DFT results

Ga2Se2Te in I41md (under biaxial strain of -1.5% in the (001) plane) was studied in HSE06, where its strain component in the direction normal to (001) equals 0.781 %.

Al3NiY3Zn2 in P-62m was studied in MACE-MPA-0 (machine-learned potential), where its formation energy per atom equals -0.54 eV per atom.

B12Zr in Fm-3m (under biaxial strain of +1.2% in the (111) plane) was studied in r2SCAN, where its density of electronic states g(E) within roughly 0.4 eV on either side of the Fermi level equals 0.098 states/eV per atom, its strain energy Es equals 4.414 meV per atom and its mean biaxial stress (tension positive) equals 7.418 GPa.

C12H14MnN4O14 in P-1 (at 0.5 gigapascals) was studied in LDA+U, where its largest local magnetic moment (spin contribution) equals 3.936 Bohr magnetons.

Within LDA, In4LiY5 in P4/mmm (at 2 gigapascals) is found to have a density of electronic states g(E) within roughly 0.2 eV on either side of the Fermi level of 0.706 states/eV per atom.

Au2HgSiS3Se in Cm (on the lattice of Ag2HgSiS3Se) was studied in GW (G₀W₀@PBE), where its calculated E_gap equals 0.95 eV.

Within r2SCAN, Co2Ir12Ni in I4/m (under biaxial strain of -0.8% in the (001) plane) (remark: doubtful) is found to have an average volume per atom of 13.6 Å³/atom.

Within MACE-MPA-0 (machine-learned potential), Al4NiPtRu2 in P4mm (at the lattice parameters of Ru2CoNiAl4) is found to have a polycrystalline shear modulus in the Voigt-Reuss-Hill approximation of 108.5 GPa, an E_Hill of 285.3 GPa, an elastic modulus C11 of 366.3 GPa, an elastic modulus C12 of 197.9 GPa, an elastic modulus C13 of 199.5 GPa and an elastic modulus C33 of 382.3 GPa.

CuIn5Yb in P4/mmm was studied in SCAN+rVV10 (remark: doubtful), where its density of electronic states g(E) within roughly 0.2 eV on either side of the Fermi level equals 0.344 states/eV per atom.

Within CHGNet 0.3.0 (machine-learned potential), In4Al3P5As2 in R3m (at 2 GPa) is found to have an average volume per atom of 23.5 Å³/atom.

MoO6Sr3 in C2/m was studied in HSE06, where its minimum first-shell distance around O equals 1.914 Å and its longest O bond length in the first coordination shell equals 1.915 Å.

Within r2SCAN, TiFePtZn in F-43m (remark: doubtful: it includes the strain energy of another functional's geometry) is found to have a formation energy per atom of -0.42 eV per atom.

Within PBEsol+DMFT, Co4FeNi2 in R3m (under biaxial strain of -1.5% in the (0001) plane) is found to have a calculated E_gap of 0.00 eV.

Nb8Os in I4/mmm was studied in PET-OMat-S (machine-learned potential), where its B0 equals 191 GPa.

CdInSb in R3m was studied in PET-OMAD-S (machine-learned potential) (remark: without LO-TO splitting), where its top zone-centre optical mode equals 129 1/cm.

NaS2Tl3 in P-4m2 was studied in r2SCAN, where its mass per unit volume equals 6.351 g/cm³, its mean NN distance equals 3.071 Å, its unit-cell edge length a equals 5.021 Å, its length of lattice vector c equals 7.264 Å and its mean distance between the Tl site and its first-shell neighbors equals 3.354 Å.

CoReSi in P-62m was studied in MACE-MPA-0 (machine-learned potential), where its elastic modulus C44 equals 143.3 GPa, its VRH Poisson's ratio equals 0.306, its vL (polycrystal) equals 5.647 km/s, its shear sound speed (polycrystalline) equals 2.985 km/s and its Debye temperature from elastic constants equals 433.2 K.

BiHf4Ni4Sb3 in P21/m was studied in r²SCAN+rVV10, where its formation energy per atom equals -0.43 eV per atom.

Cl8Hg2In2Pd in C2/m was studied in r2SCAN, where its reciprocal of the direction-averaged inverse hole effective mass equals 1.109 m_0.

Ni3Se4 in Fd-3m (+1.5% biaxial strain in the (001) plane) was studied in r2SCAN, where its mass per unit volume equals 6.587 g/cm³, its mean NN distance equals 2.332 Å, its minimum first-shell distance around Se equals 2.307 Å, its longest Se bond length in the first coordination shell equals 2.421 Å and its strain component in the direction normal to (001) equals -1.492 %. In the lab, unstrained Ni3Se4 (trüstedite, Fd-3m) shows a density of 6.62 g/cm³ (calculated from X-ray cell).

Within MACE-MPA-0 (machine-learned potential), AlN3Ti4 in P63/mmc (under biaxial strain of +3% in the (10-10) plane) is found to have a strain energy Es of 26.41 meV per atom and a mean biaxial stress (tension positive) of 11.64 GPa.

Within PBEsol, Cu2MgO3 in Pmmn is found to have a density of electronic states g(E) within roughly 0.4 eV on either side of the Fermi level of 0.359 states/eV per atom.

LuOSi in R-3m was studied in PBEsol, where its average volume per atom equals 16.0 Å³/atom.

AgPd7Al8 in Cm was studied in SG4, where its density of electronic states g(E) within roughly 0.4 eV on either side of the Fermi level equals 0.376 states/eV per atom.